Calculated properties

r2SCAN gives La2FeN3 in Immm a formation energy from the elements of -1.19 eV/atom. r2SCAN gives trigonal V2MgCN2 in #164 a formation energy from the elements of -0.96 eV/atom. PBE predicts that cubic Tl2LaSr in #225 has a formation energy from the elements of -0.40 eV/atom. r2SCAN+rVV10 gives monoclinic TlTe2 in #15 a formation energy from the elements of -0.13 eV/atom. r2SCAN+rVV10 predicts that tetragonal Bi5O4S2Cl3 in #107 has a formation energy from the elements of -1.25 eV/atom. r2SCAN predicts that hexagonal HgRhCaH in #187 has a formation energy from the elements of -0.48 eV/atom. r2SCAN predicts that Ba5Tl2In3Sn in P-6m2 has a formation energy from the elements of -0.60 eV/atom. r2SCAN gives monoclinic Pb2TlSbS4 in #8 a formation energy from the elements of -0.52 eV/atom.